| Compound | Symmetry | Case | Theory | Result |
|---|---|---|---|---|
| ZrHf3CN3 | R3m | -0.5% uniaxial strain parallel to [0001] | LDA | volume 11.5 Å³/atom |
| ordered CoSi0.25Ge0.75 | R3 | +1% (0001) biaxial strain | PBEsol | energy relative to the unstrained cell 2.607 meV/atom; mean in-plane stress, positive in tension 3.652 GPa |
| Ti5Ge3 | P6_3/mcm | -2% uniaxial strain parallel to [1-100] | PET-OMAD-S (machine-learned potential) | energy relative to the unstrained cell 3.632 meV/atom; uniaxial stress, positive in tension -3.724 GPa |
| AlGa3In2N6 | Cm | +1.2% (100) biaxial strain | PBE | hole mass (harmonic mean over directions) 0.342 m_e; energy relative to the unstrained cell 3.189 meV/atom; mean in-plane stress, positive in tension 3.275 GPa |